Computed values

r²SCAN molecular dynamics predicts that the recoil ejection of SiF(NH2) from the surface of NH<sub>2</sub>- and NH-bearing amorphous Si<sub>3</sub>N<sub>4</sub> in reconstructed form, with HF added at 3.4 per nm² (T = 0 K, supercell area 1.16 nm², one trajectory following a 14.58 eV outward normal recoil of the whole SiF(NH<sub>2</sub>) species, with its Si atom 2.02 Å deeper than the topmost atom and 2 Si–N bonds to the surface) (remark: a learned potential made the glass) has a kinetic energy of the SiF(NH2) along the normal (at 8.08 fs) of 12.13 eV, a kinetic energy of the SiF(NH2) along the normal (at 16.67 fs) of 8.26 eV, a kinetic energy of the SiF(NH2) along the normal (at 29.27 fs) of 3.98 eV, a kinetic energy of the SiF(NH2) along the normal (at 47.19 fs) of 1.22 eV, a kinetic energy of the SiF(NH2) along the normal (at 81.17 fs) of 0.58 eV and a kinetic energy of the SiF(NH2) along the normal (at 119.64 fs) of 0.55 eV.